Calculations on the reaction Ru(Cp)* → Ru(cyclo[CCHCHCHCH])* + H* on Ru(0001) precovered with 3.9 N per nm² (1.02 nm² cell) with RPBE//rev-vdW-DF2 (remark: the layer rearranges into a higher form than its reference, and a lower one may exist; the search may have missed a lower arrangement of the layer) yield an Ea from the adsorbed reactant of 1.48 eV and a reverse activation barrier from the separately adsorbed products of 0.44 eV.
With RPBE//rev-vdW-DF2, we obtain for *N(CH3)2 → *CH3NCH2 + *H over Mo(321) an Ea from the adsorbed reactant of 0.57 eV.